Calculated properties

Task: estimate the PBEsol result for Pd3NiTi2Si2Ge2 in C2.
Answer: density of states within about 0.4 eV of the Fermi level 0.625 states/eV per atom and energy of mixing from TiNi2SiGe and TiPd2SiGe in the I4mm structure 8.734 meV/atom

Task: estimate the BEEF-vdW result for W substituting for V in Ti3VC2P2 in P3m1 (1 in 4).
Answer: density of states within about 0.4 eV of the Fermi level 0.418 states/eV per atom

Q: What does LDA give for the As_{Sn} defect (next to 2 Ge and 2 Si) in SnGe4Si in P1 (1 of 4 replaced)?
A: The density of states within about 0.4 eV of the Fermi level is 0.166 states/eV per atom.

Q: What does r2SCAN+rVV10 give for the neutral V_{Ca} defect in AlCuCa in I4/mmm (30-atom host supercell)?
A: The density of states within about 0.4 eV of the Fermi level is 0.394 states/eV per atom.

Task: estimate the HSE06 result for a neutral H interstitial in IrZnGa4 in I4/mcm (24-atom cell).
Answer: density of states within about 0.4 eV of the Fermi level 0.295 states/eV per atom

Q: What does HSE06 give for Na substituting for Ca in CaScSe2 in P4/mmm (1 in 8)?
A: The density of states within about 0.4 eV of the Fermi level is 0.321 states/eV per atom.

Q: What does WC give for TaO in Pm-3m?
A: The density of states within about 0.4 eV of the Fermi level is 0.332 states/eV per atom.

Task: estimate the PBEsol result for the W_{Ti} defect (site 2 of 2) in CrTi3N4 in Pmmm (1 of 12 replaced).
Answer: density of states within about 0.4 eV of the Fermi level 0.476 states/eV per atom, spin polarisation near the Fermi level 9.92 % and largest spin moment on one atom 2.019 μB